DFT results

formula & space group & system & method & volume [Å³/atom] \\
\hline
Os$_{4}$FeGa$_{5}$ & P4/mmm & +1.6% biaxial strain in the (110) plane & PET-OMat-S (machine-learned potential) & 14.2 \\
Pb$_{3}$CdSeTe$_{3}$ & Cm & - & PET-OMat-S (machine-learned potential) & 32.9 \\
Fe$_{5}$Ga$_{2}$Al & I4/mmm & no spin & DFT-PBEsol & 11.1 \\
naldrettite (Pd$_{2}$Sb) & - & - & SOGGA & 16.9 \\